Computed values

| compound | symmetry | functional | energy relative to fcc [meV per atom] |
|---|---|---|---|
| Xe | Fmmm | PET-OMat-S+D3(BJ) (machine-learned potential) | 14.31 |